compound, space group, method, result
LaYS3, Pnma, r2SCAN+rVV10, closest Y–S contact distance 2.68 angstrom; closest La–S contact distance 2.87 angstrom
hexagonal SrNi3In2, #191, r2SCAN, closest Ni–In contact distance 2.60 angstrom; closest Sr–In contact distance 3.24 angstrom
orthorhombic Li6CdTl5, #71, r2SCAN, closest Li–Tl contact distance 2.90 angstrom; closest Li–Cd contact distance 2.96 angstrom
hexagonal La6FeBi2, #189, r2SCAN+rVV10, closest La–Fe contact distance 2.98 angstrom; closest La–Bi contact distance 3.40 angstrom
orthorhombic La12Zn5Sn, #71, r2SCAN, nearest-neighbour Zn–Zn distance 2.58 angstrom; closest La–Zn contact distance 3.03 angstrom; closest La–Sn contact distance 3.42 angstrom
Y2Pd, I4/mmm, r2SCAN, closest Y–Pd contact distance 3.03 angstrom
trigonal Sr3Al2NpO9, #164, r2SCAN, closest Al–O contact distance 1.88 angstrom; closest Np–O contact distance 2.05 angstrom; closest Sr–O contact distance 2.62 angstrom
Zr2Pd9Au, P4/mmm, r2SCAN, closest Zr–Pd contact distance 2.75 angstrom; nearest-neighbour Pd–Pd distance 2.80 angstrom; closest Pd–Au contact distance 2.82 angstrom
orthorhombic Ge3SiTe4, #31, r2SCAN+rVV10, closest Si–Te contact distance 2.69 angstrom; closest Ge–Te contact distance 2.76 angstrom
monoclinic SrCuSi2, #11, r2SCAN, nearest-neighbour Si–Si distance 2.39 angstrom; closest Cu–Si contact distance 2.44 angstrom; closest Sr–Cu contact distance 3.15 angstrom
Na2PmHoS4, P2/m, r2SCAN, closest Ho–S contact distance 2.74 angstrom; closest Pm–S contact distance 2.81 angstrom; closest Na–S contact distance 2.90 angstrom
tetragonal La5Ru2Zn, #140, r2SCAN, closest La–Ru contact distance 2.86 angstrom; closest La–Zn contact distance 3.40 angstrom